Simulation summary

crystal	space group	system	method	remark	result
Hf₃TiS₂Se₆	P3m1	-	SOGGA11	doubtful: the gap is so narrow that the bands may be inverted	CBM effective mass 1.12 m0
CoGa₃ intermetallic	P4₂/mnm	-	DFT-LDA	-	near-Fermi-level density of states (DOS, window half-width ≈ 0.4 eV) 0.335 states/eV per atom
calcium tin oxide (Ca₂SnO₄)	I4/mmm	-	G0W0+BSE	-	refractive index at λ = 589 nm from the Bethe–Salpeter equation 1.929
Rb₂Sb₂OSe₃	P1	-	r2SCAN meta-GGA	-	ΔHf -1.00 eV per atom
L12 VPd₃	-	-	WC	doubtful	mean carrier speed at the Fermi energy 2.084 10⁵ m/s
Sc5CuSe6S2	R3m	+1% biaxial strain in the (0001) plane	HSE06 hybrid DFT	-	perpendicular strain ε⊥ along the (0001) normal -0.871 %
Y₄Co₃Pt intermetallic	P4/mmm	-	DFT (PBEsol)	-	atomic volume 18.6 Å3/atom
Ba₆Zn₂HgIn₃ intermetallic	Immm	-	r2SCAN meta-GGA	-	largest In–ligand distance in the first coordination shell 3.655 Å